1. diamond cubic Si [#227], B-vacancy complex, charge 0, Cs symmetry, local vibrational mode: the highest of 2: HSE06 at r²SCAN's lattice harmonic vibrational frequency (64-site supercell, single k-point) 698 cm-1
2. α-cristobalite SiO2(101) with 4.9 single silanols per nm², band of the rock of CH3 bonded to N (mixed with the symmetric N-C stretch of CH3 bonded to N; the 5th highest in wavenumber of 5 such; one mode per cell) at the reacting site after the step O-H* + SiMe2(NMe2)2 → O-SiMe(NMe2)2* + CH4, 1.6 nm² cell: DFT-PBEsol (remark: such values missed their lab check in r2SCAN+rVV10; the product may have lower forms) ν̃_harm 997 cm-1